{"formula": "bare, unpassivated (110) InP", "case": "surface P atom (bonded to 3 In, and to Hf of the adsorbate; 0.1 Å below the adsorbate-free surface's top heavy atom) beside intact adsorbed Hf(NMe2)4, coverage 0.68 per nm²", "xc": "PBEsol ΔSCF on r²SCAN+rVV10 geometries", "remark": "its lab check passed, but had no case like this", "P 2p3/2 core-level binding energy (CLBE, from the surface's pre-adsorption vacuum level, aligned to one measured peak) [eV]": 133.13, "P 2p3/2 core-level shift with respect to the substrate line [eV]": -0.38}